| Compound | Space group | System | Method | Result |
|---|---|---|---|---|
| ZnP$_{2}$S$_{3}$ | P-1 | - | r2SCAN+rVV10 | calculated Kane energy parameter of the lowest vertical band-to-band transition 2.84 eV |
| GST225 | Cm | - | r2SCAN+D4 | calculated Kane energy parameter of the lowest vertical band-to-band transition 1.36 eV; calculated optical absorption edge minus bandgap 0.15 eV |
| BaTeS2 | P-421m | gap: HSE06, wavelength: 589, thickness: 500 | r2SCAN | calculated Kane energy parameter of the lowest vertical band-to-band transition 0.00 eV |
| Ge$_{2}$Cl$_{3}$F | Cm | - | r2SCAN+rVV10 | calculated Kane energy parameter of the lowest vertical band-to-band transition 4.66 eV |
| SrGaSnH | P3m1 | - | r2SCAN | calculated Kane energy parameter of the lowest vertical band-to-band transition 14.14 eV |
| Ag2MgGeS4 | I-4 | - | r2SCAN | calculated Kane energy parameter of the lowest vertical band-to-band transition 1.67 eV; calculated optical absorption edge minus bandgap 0.19 eV |
| MoMgRb$_{4}$N$_{4}$ | I222 | - | r2SCAN | calculated Kane energy parameter of the lowest vertical band-to-band transition 1.08 eV |
| W$_{5}$Cu$_{6}$S$_{10}$I$_{6}$ | P1 | gap: HSE06, wavelength: 589, thickness: 500 | r2SCAN+rVV10 | calculated Kane energy parameter of the lowest vertical band-to-band transition 0.00 eV |
| demicheleite-(Cl) (bismuth thiochloride) | - | - | r2SCAN+rVV10 | calculated Kane energy parameter of the lowest vertical band-to-band transition 0.00 eV; calculated optical absorption edge minus bandgap 0.24 eV |
| KSbBr4 | C2/c | - | r2SCAN+rVV10 | calculated Kane energy parameter of the lowest vertical band-to-band transition 1.41 eV |
| AgSiAs | R3m | - | r2SCAN | calculated Kane energy parameter of the lowest vertical band-to-band transition 3.38 eV; calculated optical absorption edge minus bandgap 0.51 eV |
| InZn$_{2}$Si$_{2}$As$_{5}$ | C222$_{1}$ | - | r2SCAN+rVV10 | calculated Kane energy parameter of the lowest vertical band-to-band transition 9.63 eV |
| InSb$_{2}$Se$_{4}$Cl | C2/m | - | r2SCAN+rVV10 | calculated Kane energy parameter of the lowest vertical band-to-band transition 0.06 eV |
| Cs2SiAs2 | Ibam | - | r2SCAN+rVV10 | calculated Kane energy parameter of the lowest vertical band-to-band transition 1.38 eV |
| GeWO$_{4}$ | P2/c | - | r2SCAN+D4 | calculated Kane energy parameter of the lowest vertical band-to-band transition 0.88 eV |
| vacancy-ordered double perovskite rubidium hexabromoplatinate(IV) | - | - | r2SCAN+rVV10 | calculated Kane energy parameter of the lowest vertical band-to-band transition 0.00 eV; calculated optical absorption edge minus bandgap 0.66 eV |
| MgGa2Se2S2 | R-3m | - | r2SCAN+rVV10 | calculated Kane energy parameter of the lowest vertical band-to-band transition 0.38 eV |
| Ge$_{2}$S$_{3}$ | Cmcm | - | r2SCAN+rVV10 | calculated Kane energy parameter of the lowest vertical band-to-band transition 1.37 eV |
| tin(II) oxide | P2$_{1}$3 | - | r2SCAN | calculated Kane energy parameter of the lowest vertical band-to-band transition 1.74 eV; calculated optical absorption edge minus bandgap 0.03 eV |
| ordered SnTe$_{0.5}$Se$_{0.5}$ | P2$_{1}$/m | gap: G0W0, wavelength: 1064, thickness: 500 | r2SCAN | calculated Kane energy parameter of the lowest vertical band-to-band transition 0.82 eV |
| beta-GaSe | P63/mmc | - | r2SCAN | calculated Kane energy parameter of the lowest vertical band-to-band transition 3.23 eV; calculated optical absorption edge minus bandgap 0.68 eV |
| BiLiS$_{2}$ | P-3m1 | - | r2SCAN+D4 | calculated Kane energy parameter of the lowest vertical band-to-band transition 0.22 eV; calculated optical absorption edge minus bandgap 0.55 eV |
| ZnCa$_{2}$H$_{6}$ | Fm-3m | - | r2SCAN | calculated Kane energy parameter of the lowest vertical band-to-band transition 0.00 eV; calculated optical absorption edge minus bandgap 0.86 eV |
| tetragonal Rb₂TaNbN₄ | I4̄ | - | r2SCAN+rVV10 | calculated Kane energy parameter of the lowest vertical band-to-band transition 2.27 eV |
| CsBrCl$_{4}$ | C2/m | - | r2SCAN+rVV10 | calculated Kane energy parameter of the lowest vertical band-to-band transition 0.00 eV |
| CsAsH2 | Amm2 | gap: HSE06, wavelength: 589, thickness: 500 | r2SCAN+rVV10 | calculated Kane energy parameter of the lowest vertical band-to-band transition 0.00 eV |
| Na$_{4}$Te$_{3}$ | R-3m | - | r2SCAN+rVV10 | calculated Kane energy parameter of the lowest vertical band-to-band transition 0.00 eV |
| GaScS$_{2}$ | R-3m | - | r2SCAN | calculated Kane energy parameter of the lowest vertical band-to-band transition 0.01 eV |
| BaP$_{8}$ | P-1 | gap: HSE06, wavelength: 589, thickness: 500 | r2SCAN | calculated Kane energy parameter of the lowest vertical band-to-band transition 0.37 eV |
| KNaAu2H6 | I-4m2 | - | r2SCAN | calculated Kane energy parameter of the lowest vertical band-to-band transition 6.52 eV |
| InLiSi$_{2}$As$_{4}$ | I-4 | gap: HSE06, wavelength: 589, thickness: 500 | r2SCAN+rVV10 | calculated Kane energy parameter of the lowest vertical band-to-band transition 2.06 eV |
| KSr3SnSb | Pmc21 | gap: G0W0, wavelength: 1064, thickness: 500 | r2SCAN+rVV10 | calculated Kane energy parameter of the lowest vertical band-to-band transition 0.14 eV |